SrCu3S3O (space group Pm, no. 6) by r2SCAN (remark: doubtful: the cell and its end members may not have kept one structure) → enthalpy of mixing ΔH_mix from the Cmmm end members SrCu3O4 and SrCu3S4 65.01 meV/atom